First-principles data

transition-state theory on optB88-vdW//r2SCAN+rVV10 gives the reaction O-H* + Co(iPr-amd)2 → O-Co(iPr-amd)* + HiPr-amd (Co(iPr-amd)2 = bis(N,N'-diisopropylacetamidinato)cobalt) on SiOCH model surface of methylated a-SiO₂ (2.8 Si-CH₃/nm², 1.4 OH/nm²) (1.45 nm² cell, gas at 10 Pa) (remark: r2SCAN+rVV10 missed its lab check on sticking probabilities; one patch of a glass that a learned potential made; the slab may have a lower form) a kB T² d ln k/dT for the reaction from the adsorbed state at 250 °C of 0.16 eV, a base-10 logarithm of the unimolecular rate constant from the adsorbed state in s⁻¹ at 250 °C of 10.2, a log10 of the reverse rate constant in s⁻¹ at 250 °C of 6.9 and a log10 of the reactive sticking coefficient at 250 °C of 0.0.
transition-state theory on r2SCAN+rVV10 gives the reaction C10H23OSi* + H2 → C10H24OSi + H* at a full inhibitor layer of (dimethylamino)dimethyl(octyl)silane (bound by SiMe2(nOct)(NMe2) + H* → SiC10H23* + C2H7N; 2.7 per nm²) on a-Al₂O₃ with a surface OH coverage of 7.2 per nm² (1.11 nm² cell, gas at 10 Pa) (remark: this method missed its lab check on layers' densities and losses; crowded by its periodic images; includes a surface proton's move; one patch of a glass that a learned potential made; the slab has a lower form) a kB T² d ln k/dT for the reaction from the adsorbed state at 250 °C of 1.77 eV, a log10 of the attempt frequency for reaction from the adsorbed state in s⁻¹ at 250 °C of 11.5 and a base-10 logarithm of the unimolecular rate constant from the adsorbed state in s⁻¹ at 250 °C of -5.6.